formula & case & theory & remark & ¹⁷O C_Q [MHz] \\
\hline
amorphous InGaZnO4 & O atom (bonded to 2 In and 1 Ga at 1.83 to 2.11 Å), defect-free, quenched sample 1 & HSE06 on r2SCAN geometries & such values missed their lab check; a learned potential made the glass & 5.86 \\